DFT results

| compound | space group | case | functional | remark | result |
|---|---|---|---|---|---|
| GaN:Zn,Si (16.7 and 16.7 cat%, respectively), layered hexagonal structure with the layers fixed flat | - | clamped to the wurtzite phase's (0001) plane at -2% biaxial strain, one quasi-random Ga32Zn8Si8N48 cell | HSE06 on r2SCAN+rVV10 geometries | not checked against measurements | energy of the highest occupied state measured from the wurtzite film's, with the anions as the common reference -0.34 eV; conduction band minimum relative to that of the wurtzite film, aligned at the anions -0.42 eV |
| amorphous oxide of Ga and Zn in the atomic ratio 1:5 | - | O atom (bonded to 4 Zn; 2.69 Å from the defect) at interstitial H (charge -1; as a hydroxyl; nearest metals Zn at 2.4 Å, Zn at 2.6 Å, Zn at 2.7 Å, Zn at 2.7 Å and Zn at 2.7 Å) | r²SCAN | such values missed their lab check; a learned potential made the glass; metals trap two of the electrons, and in HSE06 such forms are almost never as stable as charge +1; includes a lasting rearrangement of the glass | C_Q (e²qQ/h) of ¹⁷O 3.37 MHz; electric-field-gradient (EFG) asymmetry η 0.56 |
| zircon-type hafnium silicate | - | P(Si)–Si(Hf) complex, charge 0, spin 1/2, about C1 symmetry, nucleus: Si with 3 O at 1.75 to 1.78 Å, part of the defect and with the most spin | r2SCAN on HSE06 geometries | - | spin-up minus spin-down electron count in the atom's Voronoi cell 0.614 electrons |
| polar orthorhombic (Pca21) Hf0.5Zr0.5O2 with Sr on 3.12% of the cation sites and compensating vacancies on 1.56% of the O sites | - | (111) film at +1% biaxial strain, one quasi-random Zr16Hf15SrO63 cell, uniform polarization reversal through the tetragonal structure | r2SCAN+rVV10 | not checked against measurements | energy barrier to polarisation reversal, ΔE_b 47.5 meV per formula unit; ΔE between final and initial polarization states, E_final − E_initial, with dopants kept on their original sites 24.2 meV per formula unit; half the switched polarization along c 46.3 μC cm⁻²; spontaneous polarization in the film thickness direction 26.6 μC cm⁻² |
| Mo3Si | Pm-3n | Os on Si's site | PBEsol on r2SCAN geometries | not checked against measurements | dissolution energy of Os with elemental bulk Os and Si as reference states 2.01 eV |
| SiMe3(NMe2) adsorbed on β-Si3N4(10-10) with 4.5 NH2 and 4.5 NH per nm² | - | coverage 0.76 per nm², intact | RPBE-D3//r2SCAN+rVV10 | not checked against measurements | adsorbate binding energy E_b (more negative = stronger binding) -0.76 eV |
| (1̄11)-oriented monoclinic ZrO₂ after surface hydroxylation (4.5 × 10¹⁴ OH/cm² in bridging sites) | - | N atom (bonded to H and 2 C, and to Zr of the surface) of intact adsorbed HNMe2, coverage 0.75 per nm² | r2SCAN ΔSCF on r2SCAN+rVV10 geometries | its lab check passed, but had no case like this | N 1s binding energy (referenced to the vacuum level of the adsorbate-free surface, calibrated to one measured line) 404.61 eV |
| C out-diffusion at the N-terminated ε-TaN(101̄1) surface | - | 1.2 C atoms/nm², from its most stable site 2.15 to 4.3 Å deep to that up to 2.15 Å deep | rev-vdW-DF2 | not checked against measurements; metastable, as a structure with a displaced host atom lies lower; the saddle leads to a state with a displaced host atom; not the effective barrier, as the route passes a lower minimum that would trap the atom | transition-state energy relative to the initial state, excluding zero-point energy 0.15 eV |
| a shorted capacitor of polar (Pca21) Hf0.5Zr0.5O2 (001) between B-ended ZrB2(0001) electrodes | - | 8 cation planes thick, ordered alloy, AlB2-type ZrB2 strained to fit the film, abrupt single-domain model, polarization counted from cubic fluorite | LDA on r2SCAN+rVV10 geometries | the same calculation in r2SCAN+rVV10 missed its lab check; includes any change in the interface's bonding | switching-induced shift of the electron injection barrier (P away from minus toward the electrode) -0.75 eV |
| GaAl3P4 | P-43m | Ir on Ga's site, an ordered alloy | DD-RSH-CAM | - | q_max (stable charge states) 2 e; lowest charge state that is stable -1 e |
| hydroxylated monoclinic HfO₂(1̄11) surface (2.3 terminal OH/nm², 2.3 bridging OH/nm²) | - | surface Hf atom (bonded to 6 O, and to O of the adsorbate; 1.9 Å below the adsorbate-free surface's top heavy atom; one of 2 alike) beside intact adsorbed 2,2,6,6-tetramethyl-3,5-heptanedione (enol), coverage 0.57 per nm² | r2SCAN ΔSCF on r2SCAN+rVV10 geometries | its lab check passed, but had no case like this; at best metastable, as a reacted form is lower; less sure for a transition metal in a compound | ΔE_B(Hf 4f7/2) relative to the substrate line 0.14 eV; initial-state contribution to the substrate-referenced hafnium 4f7/2 binding-energy shift 0.12 eV; relaxation contribution to the Hf 4f7/2 chemical shift with respect to the substrate peak 0.02 eV |
| the reaction Ru(dmbd)(CO)3* → Ru(CO)3* + dmbd* on Al/Ru-terminated RuAl(110) | - | dmbd: 2,3-dimethylbutadiene | rev-vdW-DF2 | this method missed its lab check; only an estimate, as no saddle converged | activation barrier relative to the adsorbed reactant 1.29 eV; E_a,app (from the gas-phase reactant) -1.75 eV |
| zinc-blende SiGe | F-43m | C on Si's site next to a vacancy of Ge, an ordered alloy, net spin 0 μB at charge 0 and 1 μB at charge -1 | HSE | the same atoms are lower as another defect; the spin is unsure; may be a broken-symmetry spin state; such barriers missed their lab check, and real ones can be far lower | Marcus-theory energy barrier to hole capture, initial charge -1 0.02 eV |
| adsorbate-free InAs(001)-β2(2×4) | - | reaction Ga(CH3)3(g) → Ga(CH3)2* + CH3* (dissociative adsorption; Ga(CH3)2 goes to the As atom and CH3 to the In atom) at a threefold atom at the trench's edge and the dimer atom that it bears (bare In and bare As), 2.96 nm² cell | r2SCAN+rVV10 | this method missed its lab check on barriers | surface reaction barrier from the adsorbed reactant, E_act 0.00 eV; ΔE‡ measured from the infinitely separated reactants -0.82 eV; reverse activation energy 0.36 eV; effective energy barrier (largest climb from any state to any later state on the path) 0.00 eV |
| amorphous oxide of Ga and Zn in the atomic ratio 1:2 | - | mean spectrum of 8 random O atoms, defect-free, quenched sample 6, 1 eV broadening, energy scale calibrated to ZnO's measured peak | r2SCAN with a full core hole | such values missed their lab check; a learned potential made the glass | leading-edge position of the O K-edge XAS at σ_abs = 0.25 Mb 532.36 eV; intensity-weighted mean energy of the O K-edge absorption (528–548 eV) 538.60 eV; photon energy hν of the single maximum in the O K-edge photoabsorption cross-section 535.1 eV |
| single Ti adatom at a close-packed step of Pt(100) | - | - | transition-state theory on r2SCAN+rVV10 | this method missed its lab check on barriers; the adatom is metastable, as it's lower once it enters or rearranges the surface; the program warned about an electronic state | interlayer mass-transport rate per path, hopping mechanism, downward, at 25 °C 7.5e-15 s⁻¹; interlayer mass-transport rate per path, hopping mechanism, downward, at 100 °C 1.7e-09 s⁻¹; interlayer mass-transport rate per path, hopping mechanism, downward, at 250 °C 0.0023 s⁻¹; interlayer mass-transport rate per path, hopping mechanism, downward, at 400 °C 5.5 s⁻¹ |
| cubic rocksalt (B1) Al₀.₇₅Sc₀.₂₅N with magnesium and zirconium substituting 4.17% and 4.17% of the cations, respectively | - | stress-free, one quasi-random Al32Sc12Zr2Mg2N48 cell | r2SCAN+rVV10 | - | Al effective coordination number 5.9; mean Al bond length 2.068 Å; Sc effective coordination number 5.9; mean Sc bond length 2.162 Å; Mg effective coordination number 5.9; mean Mg bond length 2.176 Å |
| TaBr₅(ads) → TaBr₄(ads) + Br(ads) on Al₃Ta(110) (Al termination, Al precoverage 17.2 nm⁻²) | - | 1.4 nm² cell | RPBE//rev-vdW-DF2 | the saddle has no imaginary mode on a rigid slab | E_a,app (from the gas-phase reactant) 0.40 eV; ΔE_TS relative to the clean surface (gas-phase reference for both) 1.13 eV |
| cubic trinickel aluminide | Pm3̄m, #221 | L12 structure, in tension along [100], other stresses relaxed | GGA-PBEsol | past the first instability in PBEsol | relative change in volume ΔV/V_0 under 27.5% tensile strain 13.7 %; relative change in volume ΔV/V_0 under 30% tensile strain 15.6 %; relative change in volume ΔV/V_0 under 32.5% tensile strain 17.2 %; relative change in volume ΔV/V_0 under 35% tensile strain 19.0 %; relative change in volume ΔV/V_0 under 37.5% tensile strain 20.7 %; relative change in volume ΔV/V_0 under 40% tensile strain 22.6 % |
| Be-doped GaAlAs₂ (P-4m2, 1.4×10²¹ cm⁻³, 12.5% of Ga sites substituted) | - | ordered alloy, periodic array of neutral dopants, at the undoped r2SCAN lattice, no spin-orbit coupling | HSE06 on r2SCAN geometries | not checked against measurements | shift of the lowest split CBM level upon doping 0.055 eV; Bloch spectral weight of the lowest-lying level of the split CB edge 50 %; E(2nd-lowest split CBM level, doped) − E_CBM(undoped) 0.292 eV; CB-edge spectral weight in the 2nd-lowest split level 46 % |
| HfZrO4 | Pc | vacancy of O next to a vacancy of O, on the O site with 2 Hf + 2 Zr neighbours at a mean 2.19 Å and the O site with 2 Hf + 2 Zr neighbours at a mean 2.19 Å, net spin 1 μB at charge -1 and 0 μB at charge -2, in a metastable form at charge -2 | r²SCAN | one charge is never the lowest (negative U); the host also self-traps holes; such values missed their lab check | 0 K emission peak width (FWHM) for capture of a VBM hole by the -2 charge state 0.43 eV |
| (101) surface of α-cristobalite SiO₂ with 4.9 Q³ silanols per nm² | - | reaction O-H* + SiH3(NEt2) → O-SiH3* + HNEt2 (first ligand exchange), 1.63 nm² cell | r2SCAN+rVV10 | - | theoretical HOMO–LUMO gap of the thin slab before reaction (including surface states) 6.71 eV; theoretical electronic gap of the thin slab model with its surface states in the TS structure 5.76 eV; theoretical thin-slab band gap including surface states after the reaction and removal of any gaseous product 6.52 eV |
| amorphous In-Ga oxide (In:Ga = 1:2) | - | O atom (bonded to 3 In and 1 Ga at 1.93 to 2.29 Å), defect-free, quenched sample 3 | HSE06 on r2SCAN geometries | such values missed their lab check; a learned potential made the glass | C_Q (e²qQ/h) of ¹⁷O 2.36 MHz |
| gaseous Mo(CO)5(thf)⁻ | - | doublet, in loosely held pieces, anion of: pentacarbonyl(tetrahydrofuran)molybdenum | ωB97X-D3(BJ) | - | Mo Hirshfeld charge 0.15 e; Hirshfeld N_α − N_β for the Mo atom 0.28 |
| 6-layer stack of BN in Ab Bc Ca Ab Bc Ab stacking | - | sites lettered from the bottom, anions in capitals | HSE06 on r2SCAN+rVV10 geometries | not checked against measurements | site-averaged electrostatic potential difference φ_2 − φ_1 (layers indexed bottom to top) 134.5 mV; site-averaged electrostatic potential difference φ_3 − φ_2 (layers indexed bottom to top) 119.5 mV; site-averaged electrostatic potential difference φ_4 − φ_3 (layers indexed bottom to top) 118.4 mV; site-averaged electrostatic potential difference φ_5 − φ_4 (layers indexed bottom to top) 113.0 mV; site-averaged electrostatic potential difference φ_6 − φ_5 (layers indexed bottom to top) -130.7 mV |
| pristine bixbyite Y₂O₃(111) after O-to-S substitution at 3.1 sites per nm² | - | reaction O(surface) + H2S(g) → S(surface) + H2O(g), 1.94 nm² cell | (RPA+rSE)@PBEsol//r2SCAN+rVV10 | not checked against measurements; rSE may overbind here | avg. reaction energy, zero to current coverage 0.16 eV |
| Si-O scission of Si(C₆H₅)(OH)₂-OSiH₃ by OH⁻ in water, modelling a low-k film or a silane-derived monolayer | - | 3 further explicit waters, etchant at 1 mol/L, associative path | LC-ωPBE-D3(BJ)/SMD//B3LYP-D4 | this method missed its lab check | ΔG‡(25 °C, largest rise from reactants or any earlier minimum) 44.7 kJ/mol; log10 of the pseudo-first-order Eyring rate constant per bond in s⁻¹ at 25 °C and 1 mol/L etchant 5.0 |
| aluminum nitride | - | Y(Al)–V(N) complex, charge -1, spin 1, about Cs symmetry, nucleus: N with 4 Al at 1.91 to 1.95 Å and 1 Y at 2.89 Å, 2.89 Å from the atom with the most spin | r2SCAN on HSE06 geometries | the ground state is unsure | ¹⁴N quadrupole coupling constant e²qQ/h 0.40 MHz; spin-up minus spin-down electron count in the atom's Voronoi cell 0.059 electrons |
| interstitial O near the interface of Al2O3 on Al0.25Ga0.75N(0001) | - | 5.9 Å into the Al0.25Ga0.75N from interface 1, the Ga face, (0001), of Al0.25Ga0.75N against Al2O3, bonded to 1 Al + 3 Ga at charge +2, bonded to 1 Al + 2 Ga at charge -2 | HSE | one site in one model | net spin moment, q = 0 0.00 Bohr magnetons; d(O–N), shortest bond of the O atom, q = 0 1.447 Å; IAO charge of the O atom, charge state 0 -0.52 e |
| uncovered (111) face of nickel | - | reacted EtSH (split into C2H5S (on Ni) and H (on Ni)), coverage 1.20 per nm² | r2SCAN on r2SCAN+rVV10 geometries | other products may be lower | WF after adsorption 3.95 eV |
| N₂/Rh(111) precovered with hfac at a density of 1.3 nm⁻² | - | 1.57 nm² cell, hfac: hexafluoroacetylacetonate | RPBE//rev-vdW-DF2 | the same calculation in rev-vdW-DF2 missed its lab check on clean surfaces; the clean surface's cell may differ in width | change in adsorption energy relative to the clean surface (positive = weaker binding) 0.06 eV |
| Ni substituting for Al at the (112)[11̄0] symmetric tilt grain boundary in θ-CuAl₂ | - | 1.21 solute atoms per nm² | r²SCAN | not checked against measurements; may include another fault beside the boundary; a lower structure may exist | ΔE_seg, most stable site, referenced to the like site in bulk CuAl₂ (negative for binding) -1.05 eV |